Crystal; Symmetry; System; Method; Remark; Result
C18H8N4O2; #12; -1% uniaxial strain parallel to [100]; r2SCAN+D3(BJ); doubtful; directionally averaged hole effective mass (harmonic mean) 1.921 mₑ
C12H18As2O5; P1; at 1.5 GPa; rVV10; -; directionally averaged hole effective mass (harmonic mean) 0.551 mₑ
Br4Sb4Se3Te; #156; -; r2SCAN+D4; -; directionally averaged hole effective mass (harmonic mean) 0.831 mₑ
chalcopyrite MgN2Si; #122; biaxial ε_∥ = -1.2%, (001) plane; LAK; -; "directionally averaged hole effective mass (harmonic mean) 1.628 mₑ; strain energy E_s 2.050 meV/atom; mean in-plane stress σ_∥ (positive = tensile) -2.595 GPa"
Mg2Cd5Te7; R3m; +0.75% biaxial strain in the (0001) plane; PBEsol; -; "directionally averaged hole effective mass (harmonic mean) 0.217 mₑ; strain energy E_s 0.717 meV/atom; mean in-plane stress σ_∥ (positive = tensile) 0.517 GPa"
N3Sr3V; #63; -; N12; doubtful; directionally averaged hole effective mass (harmonic mean) 1.925 mₑ
C30H36Br2N2O4; #2; under an applied pressure of 0.5 GPa; vdW-DF2; doubtful; directionally averaged hole effective mass (harmonic mean) 3.076 mₑ
C12H10N2Te2; #1; -; rVV10; doubtful; directionally averaged hole effective mass (harmonic mean) 4.946 mₑ
FeLiMgO3; #44; -; PBEsol; doubtful: it relaxed to a cell whose proportions differ from the given one's by over 8%; "directionally averaged hole effective mass (harmonic mean) 1.539 mₑ; largest local spin magnetic moment μ_spin 3.807 μB"
STeZn2; #122; -; LDA; -; "directionally averaged hole effective mass (harmonic mean) 0.294 mₑ; VRH shear modulus G 27.30 GPa; aggregate Young's modulus Y (VRH) 72.22 GPa; second-order elastic constant C11 91.80 GPa; second-order elastic constant C12 56.44 GPa"
C8H2Cl4O4; #12; under an applied pressure of 1.5 GPa; LDA; -; directionally averaged hole effective mass (harmonic mean) 3.422 mₑ
O2Si; #182; -2.4% [11-20] uniaxial strain, lateral dimensions fixed; PBEsol; doubtful: the cells may differ in a second way, such as a distortion that only some of them made, so their differences needn't come from the stated change; "directionally averaged hole effective mass (harmonic mean) 2.008 mₑ; strain energy E_s 1.356 meV/atom; uniaxial stress σ (positive in tension) -0.984 GPa"